Calculated properties

Crystal, Symmetry, Case, Functional, Remark, Result
AuAsO4 (100) surface, I-4, slab thickness = 12.1 Å, DFT-PBEsol, -, EA 6.11 eV
In3Bi2SbS6, Cm, -, vdW-DF2, -, directionally averaged hole effective mass (harmonic mean) 0.776 m₀
La2AgP2O, C2/m, "(110) surface, 12.1 Å film", DFT-PBEsol, -, E_vac − E_VBM 3.09 eV
AgCoF4 (010) surface, Cmmm, slab thickness = 10.9 Å, DFT-HSE06, not the ground state, largest local magnetic moment (spin contribution) 3.269 μ_B